First-principles data

With LAK on r2SCAN geometries, we obtain for a Zn atom (bonded to 4 O; 2.58 Å from the defect) at interstitial H (charge +1; as a hydroxyl; nearest metals Zn at 2.3 Å, Zn at 2.3 Å, Zn at 2.6 Å, Zn at 2.6 Å and In at 2.8 Å) in amorphous InGaZnO4 (remark: such values missed their lab check; a learned potential made the glass) a ⁶⁷Zn NMR quadrupolar coupling parameter C_Q of 13.3 MHz.
Calculations on a Zn atom (neighbours O at 1.89, 1.92, 2.05 and 2.32 Å; nearest metal Zn at 2.83 Å; 2.7 Å from the defect) at an O vacancy (charge +2; the missing O was bonded to 1 In and 3 Zn; nearest metals Zn at 1.9 Å, In at 2.6 Å, Zn at 2.7 Å, Zn at 2.7 Å and Zn at 3.1 Å) in amorphous In-Zn-O with In:Zn = 1:3 with DFT (r2SCAN) (remark: such values missed their lab check; a learned potential made the glass; the sign means little, as η is near 1) yield a ⁶⁷Zn NMR quadrupolar coupling parameter C_Q of -29.4 MHz and an electric field gradient asymmetry parameter of 0.98.